First-principles data

Cu (copper) [No. 225], (110) facet, 19.3 Å thick by PBE+D3 (remark: doubtful: it includes the strain energy of another functional's geometry) => surface energy 2.32 J/m2; vs expt.: Cu (Fm-3m): mean surface energy = 1.67 J/m² (near melting point)
B-type scandium(III) oxide(100) [No. 12], 4.3 Å thick by PET-MAD-S 1.6 (machine-learned potential) => surface energy 1.45 J/m2
Sn3SeTe2(10-10) [No. 164], 15.1 Å thick by DFT (PBEsol) => surface energy 0.40 J/m2
Al2PSb [Cm], (010) surface, 10.4 Å film by DFT (PBE) => surface energy 0.60 J/m2
monoclinic hafnium dioxide(001) [No. 14], 10.3 Å thick by DFT (PBE) (remark: doubtful: it includes the strain energy of another functional's geometry) => surface energy 1.38 J/m2
herzenbergite (tin(II) sulfide), (110) facet, 5.7 Å thick by PET-OMat-S (machine-learned potential) => surface energy 0.39 J/m2
Fe2CoNi [Imm2], (100) surface, 7.4 Å film by r2SCAN meta-GGA (remark: doubtful: it includes the strain energy of another functional's geometry) => surface energy 2.23 J/m2
HfPdBi(110) [No. 107], 7.2 Å thick by DFT (PBEsol) (remark: doubtful: it includes the strain energy of another functional's geometry) => surface energy 1.17 J/m2
beta-brass (CuZn), (110) facet, 6.2 Å thick by optB88-vdW => surface energy 1.63 J/m2
HfSnO4 [Cmmm], (010) surface, 6.9 Å film by PET-OMat-S (machine-learned potential) => surface energy 0.94 J/m2
wurtzite aluminium antimonide(10-10) [No. 186], 3.8 Å thick by PET-OMat-S (machine-learned potential) => surface energy 0.42 J/m2
Nb6AsP5(010) [No. 44], 15.0 Å thick by SevenNet-l3i5 (machine-learned potential) => surface energy 2.44 J/m2
MoTi(110) [No. 221], 4.4 Å thick by EAM (force field) => surface energy 1.64 J/m2
ordered In0.25Ga0.25Al0.5P(11-20) [No. 156], 3.9 Å thick by SevenNet-0 (machine-learned potential) => surface energy 0.54 J/m2
Mg2AgSn2(001) [No. 141], 15.7 Å thick by PET-OMat-S (machine-learned potential) => surface energy 0.55 J/m2
TiPdSi2(100) [No. 31], 5.9 Å thick by MACE-MPA-0 (machine-learned potential) => surface energy 1.29 J/m2